Computed values

rev-vdW-DF2 on r2SCAN+rVV10 geometries run on vitreous La2Si2O7, one triplet O2 molecule, deepest energy well in a single cell, centered 2.35 Å from the closest atom of the undisturbed matrix, with a closest O–O contact of 2.45 Å (remark: not checked against measurements; a learned potential made the glass; the search can miss sites where the gas takes an electron or reacts) finished: binding energy of the dissolved species in the host (free gas as zero, negative if bound) = 0.47 eV
binary-encounter-Bethe (BEB) theory on G0W0 levels//ωB97X-D3(BJ) run on gaseous CH3Br, name: bromomethane (remark: not checked against measurements) finished: position of the maximum in the electron ionisation cross-section = 65 eV
HISS run on an O vacancy with added H near the interface of amorphous ZrO2 on amorphous Al2O3, 0.1 Å into the amorphous Al2O3 from interface 1 (remark: one site in one model; the defect moves or rebonds away from this site; a lower structure may be missing; the passivant doesn't stay bonded at the defect; a nearby site is lower; a lower state of another sort isn't counted; includes a wider rearrangement of the stack; not checked against measurements) finished: binding energy E_b referenced to an isolated H atom, positive for a bound state, with the defect charge unchanged at +2 = 0.21 eV
r2SCAN+rVV10 with HSE06 band edges run on 2H-MoTe2, Mg-on-Mo substitution, chemical potentials referenced to the elemental phases (remark: not checked against measurements) finished: formation energy with the Fermi level at midgap = 1.78 eV, equilibrium charge state for a mid-gap Fermi level = -1 e
HISS run on regular Si-O bond near the interface of SiO2 on relaxed Si0.25Ge0.75(001), 0.4 Å into the Si0.25Ge0.75 from interface 1, total charge 0, reaction: Si-O + H2 → Si-H + H-O (remark: one path at one site in one model; not checked against measurements) finished: E_TS − E_IS = 2.35 eV
HSE06 run on GaAs, defect pair of a S-on-As substitution and a vacancy on the Ga sublattice, charge -1, spin 1/2, about Cs symmetry, nucleus: As with 3 Ga at 2.43 to 2.47 Å, with the most spin, mean of 2 alike (remark: the isotropic part lacks core polarization; in a test radical the isotropic part was over 25% off the all-electron value) finished: ⁷⁵As principal hyperfine coupling constant of smallest magnitude = 313 MHz, ⁷⁵As A-tensor principal value (second largest in magnitude) = 317 MHz, principal HFCC A(⁷⁵As), greatest in magnitude = 587 MHz
HSE06 on r2SCAN geometries run on an extra W atom in phosphosilicate glass with one P to eight Si, charge 0, mean over cells (remark: not checked against measurements; the glass is a bond-switching model; a lower path may be missing) finished: migration barrier over 10 Å from the lowest-energy site = 4.60 eV
rev-vdW-DF2//r2SCAN+rVV10 run on SiMe3Cl adsorbed on bare GaP(110), coverage 0.80 per nm², intact (remark: the same calculation in r2SCAN+rVV10 missed its lab check) finished: adsorption energy E_ads (negative = exothermic) = -0.56 eV
RPBE//r2SCAN+rVV10 run on chlorinated α-Al2O3(0001) surface: 5.1 terminal Cl per nm², 5.1 bridging OH per nm², reaction O-H* + SiCl4 → O-SiCl3* + HCl (first ligand exchange), 1.37 nm² surface cell (remark: not checked against measurements) finished: pre-reaction adsorption energy (negative = energetically favorable) = 0.11 eV, net energy change from isolated reactants to isolated products = 2.81 eV, energy of the separated products relative to the separated reactants for the best site identified = 3.62 eV, energy change on going from infinitely separated reactants to surface-bound products, before any desorb = 2.87 eV, energy cost of releasing the product molecule from the surface into the gas phase = -0.06 eV
r2SCAN run on an O vacancy with added F near the interface of Al2O3 on GaN(0001), 1.1 Å into the amorphous Al2O3 from interface 1, the Ga face, (0001), of GaN against Al2O3 (remark: one site in one model; not checked against measurements) finished: binding energy E_b referenced to an isolated F atom, positive for a bound state, with the defect charge unchanged at 0 = 5.54 eV
rev-vdW-DF2 run on Ti(CH3)Cl3 adsorbed on the Si-terminated C54-TiSi2(111) surface precovered with 8.8 Si atoms/nm², 1.36 nm² surface supercell (remark: this method missed its lab check on clean surfaces; an adsorbed state may be short-lived) finished: ΔE_ads relative to the clean surface (positive = weaker adsorption) = 0.62 eV
RPBE//r2SCAN+rVV10 run on CuCl (110), reaction Cu(NH3)2* + Cl* → Cu vacancy + CuCl(NH3)2(g) at a top Cu atom (originally bonded to 3 Cl), surface unit cell of 1.60 nm² (remark: not checked against measurements; a state is an ion pair, not a neutral adsorbed molecule; the whole slab distorted, so it may not be the real surface) finished: ΔE_des of the etch product = 1.04 eV
LAK on r2SCAN geometries run on In-Ga-Zn oxide (amorphous, 3:1:1 metal atomic ratio), O atom (bonded to 1 In and 2 Ga; 3.36 Å from the defect) at an O vacancy (charge 0; the missing O was bonded to 1 In and 2 Ga; nearest metals In at 1.4 Å, Ga at 1.8 Å, Ga at 2.3 Å, In at 3.5 Å and In at 3.5 Å) (remark: such values missed their lab check; a learned potential made the glass; it may ionize in a larger cell) finished: C_Q(¹⁷O) = 5.37 MHz
r2SCAN-D4/SMD//B3LYP-D4 run on cleavage of the Si(OH)2-O Si-O bond in ring Si(OH)2O(SiH2O)2 (strained-SiO2 cluster model) by HF in the presence of H3PO4, in water, associative reaction path, 1 M etchant as a preformed complex, 3 added explicit waters (remark: this method missed its lab check; the change with temperature is unreliable) finished: log10 of the Eyring rate constant per bond (s⁻¹) at 80 °C and 1 M preassociated etchant = 4.3, log10 of the Eyring rate constant per bond (s⁻¹) at 160 °C and 1 M preassociated etchant = 3.9
PBEsol run on tetragonal (P42/nmc) Hf0.5Zr0.5O2 with uncompensated vacancies on 1.56% of the O sites, clamped to the polar phase's (111) plane at +2% biaxial strain, in its own lowest orientation, one quasi-random Hf16Zr16O63 cell (remark: the same calculation in r2SCAN+rVV10 missed its lab check; the tetragonal cell is distorted, and is tetragonal only on average) finished: relative energy with respect to the ferroelectric Pca2_1 film = 28.2 meV per formula unit
DD-r2SCAN + one-dimensional multiphonon theory with HSE06 coupling run on GaN, defect pair of a Li-on-Ga substitution and a Mg-on-Ga substitution, total magnetic moment 1 μB for q = -2 and 0 μB for q = -3 (remark: the pair isn't bound at some charges; such values missed their lab check badly, and real capture can be far faster) finished: electron trapping cross-section at 300 K, direct multiphonon mechanism, trap charge -2 before capture = 1.4e-20 cm²